{"compound": "short-circuited Ru(0001)/Hf₀.₅Zr₀.₅O₂(111)/Ru(0001) capacitor with a polar Pca2_1 film", "system": "6 cation planes thick, ordered alloy, hcp Ru strained to fit the film, abrupt single-domain model, polarization counted from cubic fluorite, polarized from bottom to top, with one O vacancy just above cation plane 1 from the bottom (by its place in the cubic fluorite), on a site that is threefold in the bulk, one per 45 Å², neutral cell, planes counted from the interface that the polarization points away from", "method": "r2SCAN+rVV10", "remark": "not checked against measurements", "average Bader charge of the cations in cation plane 1 [e]": 2.48, "average Bader charge of the cations in cation plane 2 [e]": 2.67, "average Bader charge of the cations in cation plane 3 [e]": 2.67, "average Bader charge of the cations in cation plane 4 [e]": 2.67, "average Bader charge of the cations in cation plane 5 [e]": 2.67, "average Bader charge of the cations in cation plane 6 [e]": 2.51}
{"compound": "Ru(0001), with a quarter layer of O in hcp hollows (2×2)", "system": "reaction SiMe3(NMe2) → SiMe3* + NMe2* (SiMe3(NMe2) = (dimethylamino)trimethylsilane), 1.01 nm² cell", "method": "r2SCAN+rVV10", "remark": "not checked against measurements", "ΔE_rxn (separated reactants → adsorbed products, surface annealed) [eV]": -2.13}
{"compound": "amorphous Ga2O3", "system": "Ga atom (bonded to 5 O; 2.91 Å from the defect) (the higher in coupling of 2 such) at an O vacancy holding two H (charge 0; as two H on metals; the missing O was bonded to 3 Ga; nearest metals Ga at 1.6 Å, Ga at 1.8 Å, Ga at 2.7 Å, Ga at 2.8 Å and Ga at 3.4 Å)", "method": "HSE06 on r2SCAN geometries", "remark": "such values missed their lab check; a learned potential made the glass", "quadrupole interaction constant C_Q of the ⁷¹Ga nucleus [MHz]": 17.8}
{"compound": "bare TiN(100) surface", "system": "Mo(C6H6)2 adsorbed on a full inhibitor layer of acetic acid (bound by AcOH → C2H3O2* + ½ H2; 5.6 per nm²), lateral cell area: 1.78 nm²", "method": "transition-state theory on optB88-vdW//r2SCAN+rVV10", "remark": "not checked against measurements; a structure isn't fully relaxed; with estimated vibrations", "activation energy for molecular desorption from the Arrhenius equation at 250 °C [eV]": 0.57, "common logarithm of k_des in s⁻¹ for the molecularly adsorbed species leaving intact at 150 °C": 9.6, "common logarithm of k_des in s⁻¹ for the molecularly adsorbed species leaving intact at 250 °C": 10.9, "common logarithm of k_des in s⁻¹ for the molecularly adsorbed species leaving intact at 350 °C": 11.8}
{"compound": "hydroxylated α-Al₂O₃(0001) termination with 15.3 μ-OH/nm²", "system": "Al atom (in C2H6AlO3; bonded to O and C, and to 3 O of the surface) of the adsorbed product of the step O-AlMe2* + O3 → O-AlMe(OOOMe)* (earlier: AlMe3 monomer binds at O-H and loses Me as CH4), coverage 0.73 × 10¹⁴ cm⁻²", "method": "HSE06 ΔSCF on r2SCAN+rVV10 geometries", "remark": "its lab check passed, but had no case like this; the product may have lower forms", "Al 2p3/2 relative binding energy (substrate line set to zero) [eV]": -0.04}
{"compound": "dissociation of adsorbed CH₂OH into adsorbed CHOH and H on Ni/Si-terminated NiSi(010) (b < a < c setting)", "method": "harmonic transition-state theory on r2SCAN+rVV10//rev-vdW-DF2", "remark": "the same calculation in rev-vdW-DF2 missed its lab check on barriers", "log10(k_1/s⁻¹), forward step, T = 200 °C": 0.3, "log10(k_1/s⁻¹), forward step, T = 300 °C": 2.7, "log10(k_1/s⁻¹), forward step, T = 400 °C": 4.4, "log10(k_rev/s⁻¹) at 300 °C, per site at unit coverages": 3.4}
{"compound": "sixth transition state in the aqueous cleavage of the Si-O bond of Si(NH2)3-OSiH3 (a cluster model of silicon oxynitride) by HF with H3O⁺", "system": "3 further explicit waters, etchant at 1 mol/L, its parts already together, associative path; at this point: Si-O breaks", "method": "ωB97M-V/SMD//B3LYP-D4", "Wiberg bond index of the Si–O bond to the leaving group": 0.07, "partial charge on the central Si from IAO population analysis [e]": 1.85, "charge of the departing O atom in the intrinsic atomic orbital basis [e]": -0.91}
{"compound": "RuAl", "space_group": "Pm3̄m", "system": "carbon at an interstitial site (Cᵢ)", "method": "r2SCAN + defect scattering theory", "remark": "not checked against measurements", "residual resistivity per atomic percent in the dilute limit [μΩ cm per at.%]": 3.52}
{"compound": "gaseous InMe2(SiCl3)", "system": "name: dimethyl(trichlorosilyl)indium", "method": "ωB97X-D3(BJ)", "In(center)–C(ligand) distance [Å]": 2.139, "In–Si distance [Å]": 2.553, "C–In–C angle [degrees]": 127, "smallest angle between In–C and In–Si bonds at the same In atom [degrees]": 116, "widest angle at indium between In–C and In–Si bonds [degrees]": 118}
{"compound": "zincblende AlSb", "system": "arsenic at an interstitial site (Asᵢ)", "method": "G0W0@r2SCAN + r2SCAN+rVV10 relaxation energies", "remark": "a lower state may be missing; spin-orbit coupling matters here, and is left out; a charge may not be stable; not converged with the cell's size; not checked against measurements", "E(+1/0) - E_VBM [eV]": 0.76, "E(0/−1) - E_VBM [eV]": 0.82}
{"compound": "WSi₂", "space_group": "I4/mmm", "system": "diffusion of interstitial boron", "method": "PBEsol on rescaled r2SCAN geometries", "remark": "not checked against measurements", "migration energy E_m along [001] excluding zero-point energy [eV]": 1.77, "energy barrier for [001] diffusion with zero-point vibrational energy from r2SCAN [eV]": 1.74}
{"compound": "4H-SiC", "system": "defect pair of arsenic on the silicon site and the silicon vacancy (AsSi–VSi), 4H polytype, charge -2, spin 1/2, on the quasi-cubic site of Si and the quasi-cubic site of Si, about C1 symmetry, nucleus: Si with 4 C at 1.83 to 1.91 Å, 1.83 Å from the atom with the most spin", "method": "DD-PBE0 on HSE06 geometries", "local spin population from Voronoi analysis [electrons]": 0.007}